DFT results

crystal, space group, case, method, result
orthorhombic CsCdF₂I, Pmmm, -, DFT (PBE), volume 27.7 Å³/atom
ZrPI, -, "atomically thin sheet, under an in-plane biaxial strain of +1%", DFT (PBE), hole mass (harmonic mean over directions) 0.351 m_e
cubic MoCoSi, F-43m, with the lattice vectors of HfCoSi, MS2, density of states within about 0.2 eV of the Fermi level 1.027 states/eV per atom; mean Fermi velocity 1.910 10⁵ m/s; largest spin moment on one atom 0.550 μB
monoclinic TiHf₂SiO₈, Pm, -, DFT (r2SCAN), energy of formation -3.41 eV/atom